First-principles data

LDA predicts that a (001)-oriented Au₂RbPSe₄ surface [I222, No. 23] (13.1 Å film) has a calculated smallest direct gap of 0.977 eV.